Computed values

* SrYIr4 (F-43m): PET-OMat-S (machine-learned potential) lowest ω_opt(Γ) (< 0 if imaginary) 51.82 cm-1